Computed values

Task: estimate the HSE06-D3(BJ)//r2SCAN+rVV10 result for the reaction Mo(CO)6 → Mo(CO)5* + CO on fluorine-functionalized amorphous HfO₂ at a coverage of 6.7 F/nm² (simulation cell cross-section 1.19 nm²) (remark: not checked against measurements; one patch of a glass that a learned potential made; the slab has a lower form).
Answer: ΔE_r for forming the adsorbed products from the non-interacting reactants 0.07 eV, reaction energy to the fully separated products, referenced to the separated reactants 0.44 eV, reaction energy from the separated reactants to the separated products, with the surface annealed 0.23 eV and by-product desorption energy 0.37 eV